Crystal	Space group	Functional	Remark	Enthalpy of formation [eV/atom]
Ni1 Sc2 Zn3	R-3m, no. 166	DFT-LDA	-	-0.42
Al2 Rh1 Ru3 Ti2	P4/mmm, no. 123	DFT-LDA	-	-0.86
ordered MgS0.25Se0.5Te0.25	C2/m, no. 12	DFT (PBEsol)	-	-1.18
C1 N1 Nb1 Ti1	P-3m1, no. 164	hybrid DFT (HSE06)	doubtful: it includes the strain energy of another functional's geometry	-0.97
S5 Sn3 Te1	P3m1, no. 156	hybrid DFT (HSE06)	doubtful: it includes the strain energy of another functional's geometry	-0.32
ZrTi2SSe5	P3m1	DFT (r2SCAN)	doubtful: it includes the strain energy of another functional's geometry	-1.42
S4 Te2 W3	P1, no. 1	rVV10	-	-0.58
ordered Hf0.5Zr0.5TaSi	Cm, no. 8	DFT (r2SCAN)	-	-0.68
ordered Sr2.5Ca0.5MgAg2	I4/mmm, no. 139	SevenNet-l3i5 (machine-learned potential)	-	-0.20
Mg2CdZn3Se6	P3m1	PET-OMat-S (machine-learned potential)	-	-0.86
Cu2CdSiS2TeSe	P1	DFT (r2SCAN)	-	-0.48
Pt1 S4 Se2 Sn2	C2/m, no. 12	DFT (r2SCAN)	doubtful: it includes the strain energy of another functional's geometry	-0.49